Calculated properties

1. KBi2CuS4 (space group Cmc21), (110) face, S termination above K: DFT-r2SCAN average surface stress (fxx + fyy)/2 (positive in tension) -0.1 N/m
2. Mg0.875Mn0.125Te (space group P63mc), random mixed crystal: r2SCAN+rVV10 enthalpy of formation -0.96 eV/atom